DFT results

W6PCl17 (C2), at 300 K; r2SCAN+U+rVV10; κ_ph ∥ a 0.75 W m⁻¹ K⁻¹; b-direction phonon thermal conductivity k_ph 0.50 W m⁻¹ K⁻¹; phonon thermal conductivity parallel to c 1.1 W m⁻¹ K⁻¹
Cu1 Nb3 O8 (P2_1/c), at 300 kelvin; DFT-r2SCAN; lattice thermal conductivity along the a axis within a single 100 nm grain 1.6 W m⁻¹ K⁻¹; intragrain lattice thermal conductivity along b for a grain size of 100 nm 2.2 W m⁻¹ K⁻¹; κ_L ∥ c (within one 100 nm grain) 1.4 W m⁻¹ K⁻¹
Cs1 F4 Ti1 (P4/nmm); r2SCAN+U; formation energy relative to the convex hull 0.0 meV/atom; theoretical density 4.12 g/cm^3
B2 S6 Sr3 (C2/c), at 600 kelvin; DFT-r2SCAN; 50% quantile of the κ_L-weighted phonon frequency distribution 47 1/cm; 90% quantile of the κ_L-weighted phonon frequency distribution 105 1/cm